First-principles data

Sc2S3 (Pbcn) by evGW0@r²SCAN => theoretical band gap 2.90 eV [measured: Sc2S3 (Fddd): band gap 2.8 eV]
NbAu5 (Cmmm), -2.4% uniaxial strain along [001] by HSE06 hybrid DFT => theoretical band gap 0.00 eV
CaO2 (Cmcm) by HSE06 hybrid DFT => theoretical band gap 4.47 eV
Pd3Zn (#139) by HSE06 hybrid DFT => theoretical band gap 0.00 eV
Sb2Ga2Al3As7 (R3m) by SCAN+rVV10 => theoretical band gap 0.00 eV
calcite-type ZnCO3, under 1.5 GPa by TPSS => theoretical band gap 3.96 eV
Li2InBS4 (#82) by r2SCAN meta-GGA => theoretical band gap 3.51 eV
NaSe (#12) by r2SCAN meta-GGA => theoretical band gap 1.03 eV